hydroxylated (1̄11) surface of monoclinic HfO₂ with 2.3 terminal and 2.3 bridging OH groups per nm², Cl atom (bonded to S, and to Hf of the surface) of intact adsorbed SOCl2, coverage 0.76 per nm² by r2SCAN+rVV10 (remark: partly dissociated, with a bond stretched by over 18%; at best metastable, as a reacted form is lower) → bond length Cl-S 2.33 Å, bond length Cl-Hf (to the surface) 2.68 Å, height above the adsorbate-free surface's top heavy atom 0.8 Å